Simulation summary

a-InGaZnO4 model prepared by cooling at 3 K/ps, Ga atom (bonded to 5 O at 1.87 to 2.13 Å) (the higher in coupling of 2 such), quenched sample no. 3, free of defects by DFT-r2SCAN (remark: such values missed their lab check; a learned potential made the glass) -> C_Q(⁷¹Ga) -15.0 MHz, η (EFG) 0.28